With hybrid DFT (HSE06), we obtain for In4Ga2P5As [P3m1] a theoretical direct gap Eg,dir of 0.873 eV and a directionally averaged hole effective mass (harmonic mean) of 0.217 m₀.
With DFT (r2SCAN), we obtain for Zn2Y2Cu2As3P [Cm] a theoretical direct gap Eg,dir of 0.187 eV.
Calculations on Hg3TeS2 [C2] (on the lattice of Cd3TeS2) with hybrid DFT (HSE06) yield a theoretical direct gap Eg,dir of 1.455 eV.
Calculations on Zr2Ir2BiSb [P-4m2] with B3PW91 yield a theoretical direct gap Eg,dir of 1.962 eV.
With r2SCANh, we obtain for post-perovskite calcium stannate a theoretical direct gap Eg,dir of 4.186 eV.
With HSE06+D3, we obtain for indium monoselenide (InSe) [R-3m] a theoretical direct gap Eg,dir of 1.157 eV. Experimentally, InSe (rhombohedral, R3m) has a smallest direct gap of 1.35 eV.
Calculations on In2Ga2Al3As7 [R3m] (lattice parameters set to In2Ga2Al3P7 values) with PBE0-1/3+SOC yield a theoretical direct gap Eg,dir of 2.520 eV.
With HISS, we obtain for CsKS [R-3m] (on the lattice of CsKSe) a theoretical direct gap Eg,dir of 3.314 eV.
With DFT (PBEsol), we obtain for TiSi3C4 [Amm2] a theoretical direct gap Eg,dir of 1.609 eV.
Calculations on In4AlSb3As2 [Imm2] with DFT (r2SCAN) yield a theoretical direct gap Eg,dir of 0.200 eV.
With HISS, we obtain for CsSrBiBr6 [P312] (-0.8% biaxial strain parallel to (11-20)) a theoretical direct gap Eg,dir of 4.809 eV.
With rev-vdW-DF2, we obtain for Ba3SrZn2P2Sb2 [Pm] (lattice parameters set to Ba3SrZn2As2Sb2 values) a theoretical direct gap Eg,dir of 0.487 eV.